Formula, System, Method, Remark, Result
cassiterite (tin(IV) oxide), "N(O)–Zn(Sn) center, charge +3, C1 symmetry, local vibrational mode: the 3rd highest of 3", PBEsol at r2SCAN's lattice, "its lab check passed, but had no case like this; may lie within the host's longitudinal optical band", harmonic wavenumber 793 cm-1
a-InGaZnO (In:Ga:Zn = 1:4:1), "In atom (bonded to 5 O; 3.34 Å from the defect) at an O vacancy holding one H (charge -1; as H on metal; the missing O was bonded to 3 Ga; nearest metals Ga at 1.6 Å, Ga at 1.7 Å, Ga at 2.1 Å, Ga at 3.4 Å and Ga at 3.5 Å)", HSE06 on r2SCAN geometries, "such values missed their lab check, which had only other elements; a learned potential made the glass; metals trap two of the electrons, and in HSE06 such forms are almost never as stable as charge +1", quadrupole coupling C_Q of ¹¹⁵In 309 MHz
Au segregant at the O-terminated Cu(111)/SiO₂(0001) coincidence interface (SiO₂ as α-quartz), "1 solute per 0.66 nm², 4:1 surface unit cell match, twist angle 0°, SiO₂ strain 2.8% and 2.8%", r2SCAN meta-GGA, "not checked against measurements; an idealized interface, with no sites tried inside the SiO2", segregation energy from a substitutional site in bulk Cu (negative if bound) (most stable site) -0.22 eV
Cl atom loss from gaseous PtCl₂(CO)₂ to form PtCl(CO)₂, -, CCSD(T)//ωB97X-D3(BJ), not checked against measurements, bond dissociation energy at 0 K 3.36 eV